* MgAu2HfO4 (P2/c): r²SCAN bulk modulus B0 135 GPa